crystal & symmetry & functional & reflectance (450 nm) [%] & reflectance (550 nm) [%] & reflectance (633 nm) [%] & reflectance (650 nm) [%] \\
\hline
SrAmHfTiO$_6$ & F-43m & r²SCAN+U & 18 & 15 & 12 & 12 \\
MgFe2B4 & Immm & r2SCAN & 47 & 52 & 56 & 56 \\
LaMg5Ag2 & Immm & r2SCAN & 59 & 68 & 75 & 76 \\
Nb6AuIn & Pm-3 & r2SCAN & 61 & 63 & 65 & 64 \\
La-Ag-Sn compound La$_6$Ag$_5$Sn & Immm & r2SCAN & 44 & 50 & 56 & 57 \\
manganese arsenide Mn$_2$As & P4/nmm & r2SCAN & 44 & 47 & 46 & 47 \\
Ti-W-Mn compound TiWMn$_2$ & P4/mmm & r2SCAN & 63 & 64 & 62 & 62 \\
Y2MgPd9 & P4/mmm & r2SCAN & 58 & 51 & 43 & 43 \\
lanthanum platinum antimonide LaPtSb & P6$_3$/mmc & r²SCAN+rVV10 & 39 & 40 & 47 & 47 \\
copper gold germanide Cu$_5$Au$_2$Ge & I4/mmm & r2SCAN & 54 & 62 & 70 & 71 \\
Ca4AuSn3 & Pmm2 & r2SCAN & 38 & 45 & 45 & 45 \\
Pa & Fm-3m & r2SCAN & 71 & 70 & 72 & 73 \\